First-principles data

When SiH2I2* dissociation to SiHI2* + H* on the Ti5Si3(0001) surface exposing both Si and Ti is calculated with harmonic transition-state theory on rev-vdW-DF2 (remark: this method missed its lab check on barriers; the program warned about an electronic state; the barrier may be too low, as DFT didn't follow the whole path; it probably has a faster way to split), the log10 of the backward rate constant in s⁻¹ (300 °C, per site at unit coverages) is -1.6 and the log10 of the reaction probability per collision from the gas (300 °C) is 0.0.
We ran harmonic transition-state theory on optB88-vdW//rev-vdW-DF2 on the reaction CO* → C* + O* on Ru/Si-terminated CsCl-type RuSi(110) precovered with 14.4 Si per nm² (0.97 nm² cell) (remark: the same calculation in rev-vdW-DF2 missed its lab check on clean surfaces' barriers; the surface itself rearranges) and found that its log10 of the backward rate constant in s⁻¹ (300 °C, per site at unit coverages) is -15.6 and its log10 of the reaction probability per collision from the gas (300 °C) is -7.8.
We ran harmonic transition-state theory on RPBE//rev-vdW-DF2 on the reaction AlCpI2* → AlCpI* + I* on Al/Cu-terminated θ-CuAl2(101) (remark: a lower minimum than the products' lies just after the saddle) and found that its log10 of the backward rate constant in s⁻¹ (300 °C, per site at unit coverages) is 12.7.
When the reaction Ir(C2H4)(Cp)* → Ir(Cp)* + C2H4* on Ir(100) is calculated with harmonic transition-state theory on RPBE//rev-vdW-DF2 (remark: close to its periodic image, so may depend on the cell's size), the log10 of the backward rate constant in s⁻¹ (300 °C, per site at unit coverages) is -7.2.
When the surface reaction AlH(CH3)2F* + RuF4* ⟶ Ru(CH3)F4* + AlH(CH3)F* on the Al/Ru-terminated RuAl(110) slab is calculated with harmonic transition-state theory on r2SCAN+rVV10//rev-vdW-DF2 (remark: the same calculation in rev-vdW-DF2 missed its lab check on barriers; only an estimate, as no saddle converged; the slab's lower magnetic state isn't used), the log10 of the backward rate constant in s⁻¹ (300 °C, per site at unit coverages) is -1.4.
When Ru(cyclo-CCHCHCHCH)(CH3)(CO)2* → Ru(CH3)(CO)2* + cyclo-CCHCHCHCH* on Ru(0001) is calculated with harmonic transition-state theory on optB88-vdW//rev-vdW-DF2 (remark: the same calculation in rev-vdW-DF2 missed its lab check on barriers; a ligand is bound by another atom than usual), the log10 of the backward rate constant in s⁻¹ (300 °C, per site at unit coverages) is 11.1.
We ran harmonic transition-state theory on optB88-vdW//rev-vdW-DF2 on the reaction Hf(CH3O)(MeCp)2(NH2)* → Hf(CH3OH)(MeCp)2(NH)* on Hf/N-terminated HfN(100) (remark: the same calculation in rev-vdW-DF2 missed its lab check on barriers; a pose with a barely broken bond is lower; the barrier may be far too high, as the path may not begin at the reactant's lowest pose) and found that its log10 of the backward rate constant in s⁻¹ (300 °C) is 5.2.
We ran harmonic transition-state theory on r2SCAN+rVV10//rev-vdW-DF2 on the dissociation of adsorbed Si2H6 into adsorbed SiH3SiH2 and H on I-precovered Mo(321) (6.3 I atoms per nm²) (1.11 nm² cell) (remark: the same calculation in rev-vdW-DF2 missed its lab check on clean surfaces' barriers; the layer rearranges into a higher form than its reference, and a lower one may exist; an adsorbate has partly split; the saddle is mainly another motion than the bond's breaking) and found that its log10 of the backward rate constant in s⁻¹ (300 °C, per site at unit coverages) is 3.4.
We ran harmonic transition-state theory on RPBE//rev-vdW-DF2 on the reaction Al(EtCp)(CH3)* → Al(EtCp)* + CH3* on Al-terminated Ni2Al3(10-11) (remark: the barrier may be too low, as DFT didn't follow the whole path) and found that its log10 of the backward rate constant in s⁻¹ (300 °C, per site at unit coverages) is 3.2.
When the elementary step AlBrCl3* → AlBrCl2* + Cl* on D0₂₃-type ZrAl3(110) with Al termination is calculated with harmonic transition-state theory on RPBE//rev-vdW-DF2 (remark: only an estimate, as no saddle converged; a reactant or product has no intact minimum), the log10 of the backward rate constant in s⁻¹ (300 °C, per site at unit coverages) is 7.3.
When the reaction H2* → 2 H* on Rh(211) precovered with 2.2 hfac per nm² (1.78 nm² cell, hfac: hexafluoroacetylacetonate) is calculated with harmonic transition-state theory on rev-vdW-DF2 (remark: this method missed its lab check on clean surfaces' barriers; the layer rearranges into a lower form than its reference; the search may have missed a lower arrangement of the layer), the log10 of the backward rate constant in s⁻¹ (300 °C, per site at unit coverages) is 8.0.
When dissociation of adsorbed SiH3Cl into SiH3* and Cl* on Si-terminated MoSi2(112) (tetragonal phase) bearing 4.0 N(CH3)2 per nm² (1.24 nm² cell) is calculated with harmonic transition-state theory on RPBE//rev-vdW-DF2 (remark: an adsorbed state may be short-lived; the barrier may be too low, as DFT didn't follow the whole path), the log10 of the backward rate constant in s⁻¹ (300 °C, per site at unit coverages) is -1.7.
We ran harmonic transition-state theory on optB88-vdW//rev-vdW-DF2 on the reaction SiH3CH3* → SiH2CH3* + H* on Co/Si-terminated CoSi(100) precovered with 3.2 Me-amd per nm² (1.56 nm² cell, Me-amd: N,N'-dimethylacetamidinate) (remark: the same calculation in rev-vdW-DF2 missed its lab check on clean surfaces' barriers; the layer rearranges into a lower form than its reference; the layer has a lower arrangement that the search missed) and found that its log10 of the backward rate constant in s⁻¹ (300 °C, per site at unit coverages) is 4.9.
We ran harmonic transition-state theory on rev-vdW-DF2 on the conversion of cyclo[CH(SiI3)CHCHCHCH](ads) to Cp(ads) and SiI3(ads) on HfSi(210) terminated by silicon (cell setting b < c < a) (remark: this method missed its lab check on barriers; an adsorbate has partly split; it probably has a faster way to split; further bonds break past the saddle) and found that its log10 of the backward rate constant in s⁻¹ (300 °C, per site at unit coverages) is -3.4.
When Mo(NH)I* → Mo(HI)N* on the Mo/N-terminated β-Mo2N(001) surface is calculated with harmonic transition-state theory on RPBE//rev-vdW-DF2 (remark: a lower path, on which other bonds change too, may exist), the log10 of the backward rate constant in s⁻¹ (300 °C) is 5.7.
When dissociation of adsorbed SiH2Cl2 into SiH2Cl* and Cl* on the Ni/Si-terminated (111) surface of NiSi at a Cl precoverage of 6.9 nm⁻² (1.16 nm² cell) is calculated with harmonic transition-state theory on r2SCAN+rVV10//rev-vdW-DF2 (remark: the same calculation in rev-vdW-DF2 missed its lab check on clean surfaces' barriers; the layer rearranges into a higher form than its reference, and a lower one may exist), the log10 of the backward rate constant in s⁻¹ (300 °C, per site at unit coverages) is 1.0.